Simulation summary

the interface between VPt2 and ZnSe(001) was studied in r2SCAN meta-GGA, where its interface energy equals 1.37 J/m².